r2SCAN molecular dynamics gives the recoil ejection of Mo from the surface of clean Mo(110) surface after addition of 3.6 S/nm² (kick along the outward normal to the Mo atom, which has 10 Mo-Mo and 1 Mo-S bonds to the surface and lies 1.68 Å below the highest atom, 0.84 nm² cell at 0 K, one trajectory after a recoil of 8.081 eV) a strongest attractive force pulling the molybdenum atom back towards the surface of 3.22 eV/Å, a displacement of Mo along the outward surface normal at the maximum restoring force of 0.74 Å, an exit angle relative to the surface normal as the molybdenum breaks free of 9 deg, a lateral KE of the ejected Mo as it comes clear of 0.01 eV, a kinetic energy Ek of the slab as the molybdenum atom comes free of the surface of 0.33 eV and a greatest atomic displacement in the substrate at the instant the recoiling Mo escapes of 0.34 Å.